Cr$_4$Ru (#87) by MACE-MPA-0 (machine-learned potential) → incompressibility 208 GPa
Cr$_2$Rh$_3$Cu (#123) by SevenNet-0 (machine-learned potential) → incompressibility 220 GPa
CdZr$_3$Se (#63) by PBEsol → incompressibility 108 GPa
Zn$_5$Hg$_2$Se$_7$ (#160) by Stillinger-Weber (force field) → incompressibility 61 GPa